At the r2SCAN level, sulfur on Ru sites in the RuAl(110) / Ti-terminated TiN(111) coincidence interface (most stable site, one solute atom per 1.64 nm², matched at 13:21 surface cells, rotated by 11.3°, TiN strained by 1.7% and -1.2%) (remark: an idealized interface, with no sites tried inside the TiN) shows a shortest S-Ti distance from the solute of 2.40 Å, a shortest S-Ru distance from the solute of 2.44 Å, a shortest S-Al distance from the solute of 2.46 Å, a shortest S-N distance from the solute of 3.28 Å, a Bader charge of the S solute of -1.58 e and a Hirshfeld magnetic moment of the S solute of 0.00 μB.
According to r2SCAN, C54 TiSi₂ with S substituted on Si sites at the (101) twin boundary (most stable site, one solute atom per 0.80 nm², with a the shortest axis and c the longest) has a shortest S-Ti distance from the solute of 2.44 Å, a shortest S-Si distance from the solute of 2.67 Å, a Bader charge of the S solute of -1.17 e and a Voronoi volume of the S solute of 14.1 Å³.